Relaxed structures from a DFT study of the aqueous cleavage of the Si-N bond of Si(OH)2F-NHSiH3 (a cluster model of silicon nitride) by OH⁻ with N(CH3)4⁺; 3 further explicit waters, its parts already together

They can include metastable forms and fragments. Learned potentials proposed many of the starting structures.

The reactants' complex (4 C, 1 F, 25 H, 2 N, 6 O and 2 Si atoms, singlet), relaxed in B3LYP-D4 in a continuum of water:
40
pbc="F F F"
O 1.181 -0.014 -1.925
Si 1.942 0.974 -0.948
O 2.501 0.347 0.461
F 3.311 1.485 -1.703
N 1.064 2.39 -0.521
Si 1.146 3.332 0.927
O -1.244 0.56 -2.867
C -2.1 0.882 0.79
N -1.787 -0.468 1.36
C -0.668 -0.344 2.35
C -1.375 -1.391 0.253
C -3.002 -1.016 2.046
O 1.24 -2.625 -1.604
O 2.098 -2.285 0.949
O 2.03 -0.296 -4.453
H -0.348 0.351 -2.479
H 2.338 -0.611 0.668
H 0.473 2.778 -1.256
H 0.454 4.62 0.675
H 0.493 2.671 2.086
H 2.553 3.604 1.322
H -1.849 0.534 -2.112
H -2.4 1.546 1.61
H -2.918 0.773 0.068
H -1.201 1.267 0.295
H 0.212 0.052 1.833
H -0.984 0.339 3.147
H -0.455 -1.338 2.759
H -2.209 -1.48 -0.453
H -1.133 -2.368 0.687
H -0.499 -0.967 -0.247
H -2.756 -2.003 2.454
H -3.81 -1.097 1.309
H -3.286 -0.329 2.852
H 1.919 -2.971 -2.201
H 1.226 -1.631 -1.764
H 1.337 -2.416 1.534
H 1.772 -2.532 0.044
H 2.987 -0.151 -4.444
H 1.748 -0.172 -3.504

The products' complex (4 C, 1 F, 25 H, 2 N, 6 O and 2 Si atoms, singlet), relaxed in B3LYP-D4 in a continuum of water:
40
pbc="F F F"
O 0.59 -1.018 -2.081
Si -0.942 -1.537 -1.787
O -2.076 -0.443 -1.848
F -1.191 -2.67 -2.952
N 1.322 -3.865 0.218
Si 2.505 -2.886 1.049
O -0.941 -2.382 -0.383
C -0.475 0.256 2.091
N 0.167 1.45 1.452
C -0.753 2.016 0.413
C 0.444 2.489 2.495
C 1.453 1.034 0.804
O -1.767 1.918 -2.89
O 0.917 1.57 -2.856
O -3.75 -0.076 0.163
H 0.726 -0.082 -2.377
H 1.624 -4.237 -0.686
H 0.936 -4.644 0.759
H 2.968 -1.848 0.102
H 3.688 -3.647 1.537
H 1.84 -2.263 2.217
H -0.122 -2.916 -0.17
H -1.426 0.57 2.537
H 0.201 -0.132 2.862
H -0.646 -0.502 1.319
H -0.257 2.87 -0.062
H -0.967 1.238 -0.326
H -1.678 2.335 0.906
H -0.506 2.773 2.964
H 0.905 3.357 2.009
H 1.125 2.063 3.241
H 2.111 0.616 1.575
H 1.913 1.917 0.345
H 1.229 0.282 0.041
H -1.92 0.989 -2.513
H -2.169 1.91 -3.771
H 1.282 1.634 -3.752
H -0.046 1.799 -2.95
H -3.219 0.284 0.888
H -3.094 -0.223 -0.582

An intermediate (4 C, 1 F, 25 H, 2 N, 6 O and 2 Si atoms, singlet), relaxed in B3LYP-D4 in a continuum of water:
40
pbc="F F F"
O 3.039 -0.683 -2.401
Si 1.499 -0.184 -1.883
O 1.085 1.421 -2.244
F 0.851 -0.658 -3.467
N 0.385 -1.302 -1.163
Si -0.751 -2.311 -1.969
O 2.117 0.286 -0.317
C -0.57 0.994 2.048
N -1.959 0.783 1.525
C -2.012 1.164 0.075
C -2.333 -0.661 1.677
C -2.92 1.63 2.302
O 2.706 -1.554 1.538
O 0.976 3.532 -0.524
O 4.1 -2.646 -0.695
H 3.04 -1.006 -3.314
H 0.684 1.535 -3.118
H 0.402 -1.37 -0.148
H -1.462 -3.09 -0.916
H -0.139 -3.295 -2.901
H -1.788 -1.566 -2.732
H 2.824 0.945 -0.35
H 0.122 0.382 1.461
H -0.548 0.698 3.104
H -0.319 2.056 1.945
H -3.034 1.004 -0.287
H -1.734 2.22 -0.016
H -1.305 0.534 -0.475
H -3.344 -0.803 1.277
H -2.302 -0.918 2.742
H -1.613 -1.268 1.117
H -2.864 1.341 3.358
H -3.93 1.458 1.911
H -2.636 2.682 2.177
H 2.448 -0.849 0.882
H 1.884 -2.03 1.728
H 0.957 3.15 0.366
H 1.013 2.75 -1.127
H 3.661 -2.398 0.146
H 3.767 -1.972 -1.329

An intermediate (4 C, 1 F, 25 H, 2 N, 6 O and 2 Si atoms, singlet), relaxed in B3LYP-D4 in a continuum of water:
40
pbc="F F F"
O 1.58 -3.638 0.103
Si 0.687 -2.234 -0.139
O 0.696 -1.488 -1.617
F -0.703 -3.133 -0.547
N 2.441 -1.327 0.358
Si 3.248 -1.902 1.848
O -0.093 -1.518 1.133
C -2.67 -0.02 -1.448
N -2.488 1.203 -0.599
C -3.357 2.306 -1.122
C -1.052 1.632 -0.643
C -2.873 0.89 0.816
O 2.226 1.505 0.394
O 0.781 0.734 2.364
O 2.053 0.832 -2.087
H 1.062 -4.447 -0.022
H 1.256 -0.687 -1.775
H 3.068 -1.504 -0.434
H 4.178 -2.994 1.495
H 4.011 -0.768 2.423
H 2.237 -2.355 2.823
H 0.291 -0.737 1.603
H -2.379 0.225 -2.476
H -3.725 -0.316 -1.408
H -2.031 -0.817 -1.053
H -3.063 2.52 -2.156
H -3.211 3.192 -0.492
H -4.402 1.976 -1.082
H -0.787 1.857 -1.682
H -0.436 0.815 -0.261
H -0.936 2.523 -0.015
H -3.923 0.576 0.829
H -2.736 1.793 1.421
H -2.226 0.084 1.179
H 2.169 1.161 -1.122
H 3.089 1.863 0.645
H 1.332 0.664 3.157
H 1.392 1.115 1.629
H 2.345 -0.279 0.384
H 2.951 0.699 -2.423

An intermediate (4 C, 1 F, 25 H, 2 N, 6 O and 2 Si atoms, singlet), relaxed in B3LYP-D4 in a continuum of water:
40
pbc="F F F"
O -0.757 3.285 -2.442
Si -0.242 1.952 -1.551
O 1.398 1.923 -1.121
F -0.672 2.708 -0.062
N 0.456 1.288 -3.401
Si -0.826 0.551 -4.403
O -1.133 0.628 -1.424
C 1.521 -1.743 2.18
N 0.311 -1.008 2.672
C 0.186 0.293 1.938
C 0.449 -0.745 4.141
C -0.913 -1.839 2.425
O -3.102 0.364 0.25
O -0.058 -1.729 -1.331
O 2.516 -0.655 -1.291
H -1.18 3.958 -1.89
H 1.549 2.268 -0.229
H 0.922 2.064 -3.882
H -0.403 0.643 -5.824
H -2.092 1.289 -4.238
H -0.96 -0.871 -4.036
H 1.194 0.6 -3.216
H 1.405 -1.922 1.106
H 2.405 -1.123 2.369
H 1.596 -2.693 2.723
H 0.064 0.082 0.872
H -0.693 0.825 2.319
H 1.094 0.882 2.111
H 1.345 -0.134 4.303
H -0.445 -0.212 4.485
H 0.544 -1.707 4.66
H -1.788 -1.284 2.785
H -0.807 -2.784 2.971
H -0.996 -2.023 1.349
H -2.312 0.498 -0.374
H -2.706 0.204 1.118
H -0.27 -2.163 -2.169
H -0.492 -0.809 -1.392
H 1.657 -1.139 -1.314
H 2.234 0.279 -1.187
